| Formula | Space group | Method | Result |
|---|---|---|---|
| MoPd4 | I4/m | DFT-r2SCAN | elastic constant (C11) 308 GPa; elastic constant (C12) 155 GPa; elastic constant (C13) 187 GPa; elastic constant (C33) 296 GPa; elastic constant (C44) 117 GPa; elastic constant (C66) 88.1 GPa |
| Cr₂TiTe₆ | C2/m | r2SCAN+rVV10 | elastic constant (C46) 3.0 GPa |
| V₂OF₇ | Cm | r2SCAN+U+rVV10 | elastic constant (C46) 1.2 GPa |
| MgHfRh₄Zn₂ | P4/mmm | DFT-r2SCAN | elastic constant (C11) 292 GPa; elastic constant (C12) 103 GPa; elastic constant (C13) 138 GPa; elastic constant (C33) 253 GPa; elastic constant (C44) 95.0 GPa; elastic constant (C66) 61.9 GPa |
| LaYZn₂Ga₂ | P3m1 | DFT-r2SCAN | elastic constant (C11) 153 GPa; elastic constant (C12) 40.7 GPa; elastic constant (C13) 45.9 GPa; elastic constant (C33) 99.9 GPa; elastic constant (C44) 65.6 GPa; elastic constant (C14) 2.2 GPa |
| SrNiCuSi | P6₃mc | DFT-r2SCAN | elastic constant (C11) 192 GPa; elastic constant (C12) 67.0 GPa; elastic constant (C13) 24.4 GPa; elastic constant (C33) 125 GPa; elastic constant (C44) 17.3 GPa |
| CsSi(P₂O₇)F | P2₁ | DFT-r2SCAN | elastic constant (C11) 152 GPa; elastic constant (C12) 27.4 GPa; elastic constant (C13) 18.1 GPa; elastic constant (C22) 56.9 GPa; elastic constant (C23) 26.7 GPa; elastic constant (C33) 49.6 GPa |
| Sr₂Rh₂Zn₃ | C2/m | DFT-r2SCAN | elastic constant (C46) 0.7 GPa |
| SrIr2GeSi | I4mm | DFT-r2SCAN | elastic constant (C11) 267 GPa; elastic constant (C12) 93.9 GPa; elastic constant (C13) 56.8 GPa; elastic constant (C33) 120 GPa; elastic constant (C44) 81.8 GPa; elastic constant (C66) 118 GPa |
| Y₃Mg₅ | Cmmm | DFT-r2SCAN | elastic constant (C44) 15.6 GPa; elastic constant (C55) 46.9 GPa; elastic constant (C66) 45.6 GPa |
| YNiSi3 | Cmmm | DFT-r2SCAN | elastic constant (C11) 251 GPa; elastic constant (C12) 74.0 GPa; elastic constant (C13) 51.0 GPa; elastic constant (C22) 319 GPa; elastic constant (C23) 64.2 GPa; elastic constant (C33) 223 GPa |
| Zr₂Pt₉Zn | P4/mmm | DFT-r2SCAN | elastic constant (C11) 334 GPa; elastic constant (C12) 186 GPa; elastic constant (C13) 191 GPa; elastic constant (C33) 331 GPa; elastic constant (C44) 117 GPa; elastic constant (C66) 112 GPa |
| Sc₃Mg₂Zr | P4/mmm | DFT-r2SCAN | elastic constant (C11) 112 GPa; elastic constant (C12) 11.7 GPa; elastic constant (C13) 48.0 GPa; elastic constant (C33) 70.6 GPa; elastic constant (C44) 59.7 GPa; elastic constant (C66) 18.9 GPa |
| C₁₂H₁₀I₃N₂Sb | P1̄ | r2SCAN+rVV10 | elastic constant (C11) 44.7 GPa; elastic constant (C12) 33.1 GPa; elastic constant (C13) 6.9 GPa; elastic constant (C22) 34.0 GPa; elastic constant (C23) 7.3 GPa; elastic constant (C33) 15.2 GPa |
| C₁₈H₂₂N₄O₆ | P1̄ | r2SCAN+rVV10 | elastic constant (C11) 33.1 GPa; elastic constant (C12) 5.2 GPa; elastic constant (C13) 12.4 GPa; elastic constant (C22) 23.9 GPa; elastic constant (C23) 15.7 GPa; elastic constant (C33) 25.9 GPa |
| Li₅BiO₅ | C2/m | DFT-r2SCAN | elastic constant (C46) 7.7 GPa |
| Cu₃Ag | P1̄ | DFT-r2SCAN | elastic constant (C11) 213 GPa; elastic constant (C12) 96.1 GPa; elastic constant (C13) 119 GPa; elastic constant (C22) 218 GPa; elastic constant (C23) 114 GPa; elastic constant (C33) 181 GPa |
| Ba8RhPd5 | I-4 | DFT-r2SCAN | elastic constant (C16) 0.3 GPa |
| AgSn4(PO4)6 | P-1 | DFT-r2SCAN | elastic constant (C44) 58.0 GPa; elastic constant (C55) 27.2 GPa; elastic constant (C66) 46.7 GPa; elastic constant (C14) 18.6 GPa; elastic constant (C15) -4.2 GPa; elastic constant (C16) -1.9 GPa |
| C₁₃H₂₀O₂ | Cc | r2SCAN+rVV10 | elastic constant (C46) 2.9 GPa |
| C₈H₁₄N₄OS | P1̄ | r2SCAN+rVV10 | elastic constant (C11) 26.0 GPa; elastic constant (C12) 10.0 GPa; elastic constant (C13) 7.6 GPa; elastic constant (C22) 17.2 GPa; elastic constant (C23) 6.9 GPa; elastic constant (C33) 18.5 GPa |
| MnPd₂Zn | Pmmm | DFT-r2SCAN | elastic constant (C11) 238 GPa; elastic constant (C12) 130 GPa; elastic constant (C13) 78.5 GPa; elastic constant (C22) 195 GPa; elastic constant (C23) 134 GPa; elastic constant (C33) 238 GPa |
| Y₈P₃SeS₄ | R3̄m | DFT-r2SCAN | elastic constant (C11) 167 GPa; elastic constant (C12) 45.7 GPa; elastic constant (C13) 62.6 GPa; elastic constant (C33) 146 GPa; elastic constant (C44) 77.6 GPa; elastic constant (C14) -23.8 GPa |
| La₂SbS₅ | Pbam | DFT-r2SCAN | elastic constant (C11) 108 GPa; elastic constant (C12) 40.0 GPa; elastic constant (C13) 63.2 GPa; elastic constant (C22) 126 GPa; elastic constant (C23) 55.1 GPa; elastic constant (C33) 161 GPa |
| ZrTe3 | P21/m | r2SCAN+rVV10 | elastic constant (C44) 18.7 GPa; elastic constant (C55) 7.6 GPa; elastic constant (C66) 14.1 GPa; elastic constant (C15) -2.8 GPa; elastic constant (C25) 0.2 GPa; elastic constant (C35) 0.2 GPa |
| La₃BiTe₂ | Immm | r2SCAN+rVV10 | elastic constant (C11) 96.3 GPa; elastic constant (C12) 13.5 GPa; elastic constant (C13) 64.6 GPa; elastic constant (C22) 148 GPa; elastic constant (C23) 13.1 GPa; elastic constant (C33) 94.9 GPa |
| wolframite-type MnMoO4 | P2/c | r2SCAN+U | elastic constant (C11) 198 GPa; elastic constant (C12) 85.9 GPa; elastic constant (C13) 104 GPa; elastic constant (C22) 170 GPa; elastic constant (C23) 88.9 GPa; elastic constant (C33) 259 GPa |
| C₄H₁₄N₂O₆P₂Zn₂ | P2₁/c | r2SCAN+rVV10 | elastic constant (C44) 12.0 GPa; elastic constant (C55) 21.4 GPa; elastic constant (C66) 3.4 GPa; elastic constant (C15) 7.8 GPa; elastic constant (C25) 9.6 GPa; elastic constant (C35) 2.0 GPa |
| HfCoAs | F-43m | DFT-r2SCAN | elastic constant (C11) 301 GPa; elastic constant (C12) 106 GPa; elastic constant (C44) 90.0 GPa |
| Dy₅S₇ | C2/m | DFT-r2SCAN | elastic constant (C11) 135 GPa; elastic constant (C12) 56.8 GPa; elastic constant (C13) 61.3 GPa; elastic constant (C22) 163 GPa; elastic constant (C23) 46.7 GPa; elastic constant (C33) 138 GPa |
| IrPdB | P2₁/m | DFT-r2SCAN | elastic constant (C46) 0.2 GPa |
| ordered LaTe₀.₅Se₀.₂₅S₀.₂₅ | P2/m | r2SCAN+rVV10 | elastic constant (C46) 27.2 GPa |